Compound; Symmetry; System; Method; Length of the defect's C-W bond [angstrom]
ordered Hf0.5Zr0.5O2; Pc, #7; nearest-neighbor C_O–W_Hf pair, polar ortho. phase, Hf and Zr (001) planes stacked alternately, O site of coordination number 4, net charge -2, C1 defect symmetry; HSE06 at r2SCAN's lattice; 1.861